r2SCAN meta-GGA gives amorphous Zr₂₂.₉Ta₈.₉O₆₈.₂ (remark: a learned potential made the glass) a total dielectric constant (electronic + ionic) of 22.5.
r2SCAN meta-GGA predicts that amorphous In₃₀.₇Sn₃.₇W₃O₆₂.₅ (remark: a learned potential made the glass) has a total dielectric constant (electronic + ionic) of 16.8.